{"formula": "Ga6AlAs6Sb", "sg": "Cm", "xc": "GGA-PBEsol", "formation energy [eV/atom]": -0.28}
{"formula": "Ti-V compound Ti7V", "sg": "P-6m2", "xc": "BLYP", "remark": "doubtful: it includes the strain energy of another functional's geometry", "formation energy [eV/atom]": 0.09}
{"formula": "Si2CGe", "sg": "Pmn21", "xc": "r²SCAN", "formation energy [eV/atom]": 0.15}
{"formula": "SnGe (tin germanide)", "sg": "P63/mmc", "xc": "SevenNet-l3i5 (machine-learned potential)", "formation energy [eV/atom]": 0.20}
{"formula": "Lu-Hf-Zr compound LuHf2Zr", "sg": "Pmm2", "xc": "DFT-LDA", "formation energy [eV/atom]": 0.02}
{"formula": "SiGe", "sg": "R3m", "xc": "PET-OMat-S (machine-learned potential)", "formation energy [eV/atom]": 0.02}
{"formula": "SnZn2O3 (tin zinc oxide)", "sg": "P3m1", "xc": "optB86b-vdW", "remark": "doubtful: it includes the strain energy of another functional's geometry", "formation energy [eV/atom]": -1.38}
{"formula": "ZrMoCSi", "sg": "R3m", "xc": "GGA-PBEsol", "formation energy [eV/atom]": -0.46}